Calculated properties

- Si–Ge bond scission in aqueous SiH(GeH$_3$)$_2$-GeH$_3$, a molecular model of SiGe, by H2O with the aid of NH$_3$, 3 further explicit waters, etchant at 1 mol/L, direct path with no adduct: r2SCAN-D4/SMD//B3LYP-D4 (remark: this method missed its lab check) Gibbs energy of the reactant complex relative to the separated reactants (25 °C) 30.1 kJ/mol, Gibbs energy of the first transition state relative to the separated reactants (Si-O forms, Si-Ge breaks and H transfer, 25 °C) 74.7 kJ/mol, Gibbs energy of the intermediate relative to the separated reactants (with the bond broken and a new group on the center, 25 °C) 53.9 kJ/mol, Gibbs energy of the second transition state relative to the separated reactants (H transfer, 25 °C) 53.3 kJ/mol, Gibbs energy of the product complex relative to the separated reactants (25 °C) -22.3 kJ/mol
- the aqueous oxidation of the Ge-Ge bond of GeH2(GeH3)-GeH3 (a cluster model of germanium) by H2O2, 4 further explicit waters, etchant at 1 mol/L, one-step oxidation: r2SCAN-D4/SMD//B3LYP-D4 (remark: this method missed its lab check) Gibbs energy of the reactant complex relative to the separated reactants (25 °C) 25.7 kJ/mol, Gibbs energy of the transition state relative to the separated reactants (2 Ge-O bonds form, Ge-Ge breaks and O-O breaks, 25 °C) 129.8 kJ/mol, Gibbs energy of the product complex relative to the separated reactants (25 °C) -323.7 kJ/mol
- the aqueous cleavage of the Hf-O bond of Hf(OH)3-OZr(OH)3 (a cluster model of doped or mixed HfO2) by OH⁻, 3 further explicit waters, etchant at 1 mol/L, hydrolysis: r2SCAN-D4/SMD//B3LYP-D4 (remark: this method missed its lab check; includes the metal's uptake of water; the metal may hold too few waters; forms with a further bridge, which can be much lower, were left out) Gibbs energy of the reactant complex relative to the separated reactants (25 °C) -123.9 kJ/mol, Gibbs energy of the transition state relative to the separated reactants (Hf-O breaks, 25 °C) -70.2 kJ/mol
- aqueous-phase hydrolysis of the Ge-Si linkage by H$_3$O⁺ in the GeH(SiH$_3$)(OH)-SiH$_3$ cluster representing SiGe, 3 further explicit waters, etchant at 1 mol/L, direct path with no adduct: ωB97M-V/C-PCM//B3LYP-D4 (remark: this method missed its lab check; probably too high, as the hydronium must stay beside the bond) Gibbs energy of the reactant complex relative to the separated reactants (25 °C) 19.1 kJ/mol, Gibbs energy of the product complex relative to the separated reactants (25 °C) 14.5 kJ/mol
- cleavage of the ring SiH(OH)(SiH$_2$)$_5$ at its SiH(OH)-SiH$_2$ Si-Si bond by HF$_2$⁻ in water, as a cluster model for amorphous silicon, 3 further explicit waters, etchant at 1 mol/L, associative path: r2SCAN-D4/SMD//B3LYP-D4 (remark: this method missed its lab check) Gibbs energy of the reactant complex relative to the separated reactants (25 °C) 14.7 kJ/mol, Gibbs energy of the first transition state relative to the separated reactants (Si-F forms and 2 H transfers, 25 °C) 39.4 kJ/mol, Gibbs energy of the first intermediate relative to the separated reactants (adduct, 25 °C) 38.2 kJ/mol, Gibbs energy of the second transition state relative to the separated reactants (Si-Si breaks, 25 °C) 52.0 kJ/mol, Gibbs energy of the second intermediate relative to the separated reactants (with the bond broken and a new group on the center, 25 °C) 43.3 kJ/mol, Gibbs energy of the third transition state relative to the separated reactants (3 H transfers, 25 °C) 35.8 kJ/mol
- cleavage of the Si–N bond in the silicon nitride model cluster Si(NHSiH$_3$)$_2$(NH$_2$)-NHSiH$_3$ by aqueous HF$_2$⁻ in the presence of NH$_4$⁺, 3 further explicit waters, etchant at 1 mol/L, its parts already together, associative path: LC-ωPBE-D3(BJ)/SMD//B3LYP-D4 (remark: this method missed its lab check) Gibbs energy of the reactant complex relative to the separated reactants (25 °C) -4.1 kJ/mol, Gibbs energy of the first transition state relative to the separated reactants (Si-F forms, 25 °C) 28.7 kJ/mol, Gibbs energy of the first intermediate relative to the separated reactants (adduct, 25 °C) -33.4 kJ/mol, Gibbs energy of the second transition state relative to the separated reactants (H transfer, 25 °C) 0.0 kJ/mol, Gibbs energy of the second intermediate relative to the separated reactants (adduct, 25 °C) 0.7 kJ/mol, Gibbs energy of the third transition state relative to the separated reactants (H transfer, 25 °C) 10.7 kJ/mol
- reaction in which HF$_2$⁻ cleaves the B–O bond of the borosilicate glass model fragment B(OH)$_2$-OSi(OH)$_3$ in an aqueous medium, 4 further explicit waters, etchant at 1 mol/L, associative path: ωB97M-V/C-PCM//B3LYP-D4 (remark: this method missed its lab check) Gibbs energy of the reactant complex relative to the separated reactants (25 °C) -0.9 kJ/mol, Gibbs energy of the first transition state relative to the separated reactants (B-F forms and H transfer, 25 °C) 39.2 kJ/mol, Gibbs energy of the intermediate relative to the separated reactants (adduct, 25 °C) -6.8 kJ/mol, Gibbs energy of the second transition state relative to the separated reactants (B-O breaks and H transfer, 25 °C) 27.9 kJ/mol, Gibbs energy of the product complex relative to the separated reactants (25 °C) 12.3 kJ/mol
- OH⁻ attack on a Si(OSiH$_3$)(OH)$_2$-OSiH$_3$ cluster representing SiO$_2$ with Si–O bond rupture in aqueous medium, 4 further explicit waters, etchant at 1 mol/L, associative path: r2SCAN-D4/SMD//B3LYP-D4 (remark: this method missed its lab check) Gibbs energy of the reactant complex relative to the separated reactants (25 °C) -26.9 kJ/mol, Gibbs energy of the first transition state relative to the separated reactants (Si-O forms and H transfer, 25 °C) 39.0 kJ/mol, Gibbs energy of the intermediate relative to the separated reactants (adduct, 25 °C) 0.0 kJ/mol, Gibbs energy of the second transition state relative to the separated reactants (Si-O breaks, 25 °C) 20.5 kJ/mol, Gibbs energy of the product complex relative to the separated reactants (25 °C) -26.2 kJ/mol
- attack of aqueous F⁻ that breaks the Si–Si bond of the SiGe cluster model Si(OH)$_3$-Si(SiH$_3$)$_2$GeH$_3$, 3 further explicit waters, etchant at 1 mol/L, associative path: ωB97M-V/SMD//B3LYP-D4 (remark: this method missed its lab check) Gibbs energy of the reactant complex relative to the separated reactants (25 °C) 12.4 kJ/mol, Gibbs energy of the first transition state relative to the separated reactants (Si-F forms, 25 °C) 36.5 kJ/mol, Gibbs energy of the first intermediate relative to the separated reactants (adduct, 25 °C) 21.1 kJ/mol, Gibbs energy of the second transition state relative to the separated reactants (Si-Si breaks, 25 °C) 29.0 kJ/mol, Gibbs energy of the second intermediate relative to the separated reactants (with the bond broken and a new group on the center, 25 °C) -11.4 kJ/mol, Gibbs energy of the third transition state relative to the separated reactants (H transfer, 25 °C) 8.6 kJ/mol
- H$_3$PO$_4$-promoted hydrolytic Ge-H bond rupture in the GeH$_2$(GeH$_3$)-H germanium cluster in water, 3 further explicit waters, etchant at 1 mol/L, direct path with no adduct: r2SCAN-D4/SMD//B3LYP-D4 (remark: this method missed its lab check) Gibbs energy of the reactant complex relative to the separated reactants (25 °C) 30.5 kJ/mol, Gibbs energy of the transition state relative to the separated reactants (Ge-O forms, Ge-H breaks and 2 H transfers, 25 °C) 139.6 kJ/mol, Gibbs energy of the product complex relative to the separated reactants (25 °C) 29.2 kJ/mol
- cleavage of the Si–O bond by H$_3$PO$_4$ in water for the Si(OH)$_2$F-OSi(OH)$_3$ cluster model of SiO$_2$, 6 further explicit waters, etchant at 1 mol/L, associative path: ωB97M-V/SMD//B3LYP-D4 (remark: this method missed its lab check) Gibbs energy of the reactant complex relative to the separated reactants (25 °C) 3.2 kJ/mol, Gibbs energy of the first transition state relative to the separated reactants (Si-O forms, 25 °C) 27.9 kJ/mol, Gibbs energy of the first intermediate relative to the separated reactants (adduct, 25 °C) 19.6 kJ/mol, Gibbs energy of the second transition state relative to the separated reactants (H transfer, 25 °C) 57.4 kJ/mol, Gibbs energy of the second intermediate relative to the separated reactants (adduct, 25 °C) 55.7 kJ/mol, Gibbs energy of the third transition state relative to the separated reactants (Si-O breaks, 25 °C) 56.2 kJ/mol
- H$_3$PO$_4$-aided Si-O hydrolysis step in aqueous etching of Sn silicate (cluster model Si(OH)$_3$-OSn(OH)$_3$), 3 further explicit waters, etchant at 1 mol/L, associative path: ωB97M-V/SMD//B3LYP-D4 (remark: this method missed its lab check; includes the metal's uptake of water; the metal may hold too few waters; forms with a further bridge, which can be much lower, were left out) Gibbs energy of the reactant complex relative to the separated reactants (25 °C) -50.7 kJ/mol, Gibbs energy of the first intermediate relative to the separated reactants (adduct, 25 °C) 5.6 kJ/mol
- aqueous Si–Si hydrolysis of the silicon model cluster SiH(SiH$_3$)$_2$–SiH$_3$, 6 further explicit waters, in pure water, associative path: LC-ωPBE-D3(BJ)/SMD//B3LYP-D4 (remark: this method missed its lab check) Gibbs energy of the reactant complex relative to the separated reactants (25 °C) 16.3 kJ/mol, Gibbs energy of the intermediate relative to the separated reactants (adduct, 25 °C) 110.6 kJ/mol, Gibbs energy of the second transition state relative to the separated reactants (Si-Si breaks and H transfer, 25 °C) 149.5 kJ/mol, Gibbs energy of the product complex relative to the separated reactants (25 °C) -21.3 kJ/mol
- reaction of H3O⁺(aq) with the AlP model cluster AlCl2(H2O)-PH2 that hydrolyzes the Al–P bond, 1 M etchant, +3 explicit H2O, hydrolytic cleavage: DLPNO-CCSD(T)/CBS//B3LYP-D4 plus ωB97M-V/SMD solvation (remark: this method missed its lab check; includes the metal's uptake of water; the metal may hold too few waters) Gibbs energy of the reactant complex relative to the separated reactants (25 °C) 22.7 kJ/mol, Gibbs energy of the first transition state relative to the separated reactants (H transfer, 25 °C) 46.8 kJ/mol, Gibbs energy of the intermediate relative to the separated reactants (with the bond whole and no new group other than water on the metal, 25 °C) -69.3 kJ/mol, Gibbs energy of the product complex relative to the separated reactants (25 °C) -95.9 kJ/mol
- cleavage of the Sc–O bond by H$_3$PO$_4$ in water for the ScF$_2$(H$_2$O)-OSc(OH)$_2$(H$_2$O) cluster model of Sc$_2$O$_3$, 3 further explicit waters, etchant at 1 mol/L, a path on which the metal first binds the new group: r2SCAN-D4/SMD//B3LYP-D4 (remark: this method missed its lab check; includes the metal's uptake of water; the metal may hold too few waters; forms with a further bridge, which can be much lower, were left out) Gibbs energy of the reactant complex relative to the separated reactants (25 °C) -122.6 kJ/mol, Gibbs energy of the first transition state relative to the separated reactants (Sc-O forms, 25 °C) -110.7 kJ/mol, Gibbs energy of the first intermediate relative to the separated reactants (with the bond whole and a new group other than water on the metal, 25 °C) -151.9 kJ/mol, Gibbs energy of the second intermediate relative to the separated reactants (with the bond whole and a new group other than water on the metal, 25 °C) -126.8 kJ/mol, Gibbs energy of the third transition state relative to the separated reactants (Sc-O breaks, 25 °C) -114.3 kJ/mol, Gibbs energy of the product complex relative to the separated reactants (25 °C) -124.5 kJ/mol
- Si–N bond scission in aqueous Si(OH)$_3$-NHBH$_2$, a molecular model of SiBN, by H2O with the aid of H$_3$PO$_4$, 3 further explicit waters, etchant at 1 mol/L, direct path with no adduct: LC-ωPBE-D3(BJ)/SMD//B3LYP-D4 (remark: this method missed its lab check) Gibbs energy of the reactant complex relative to the separated reactants (25 °C) 16.4 kJ/mol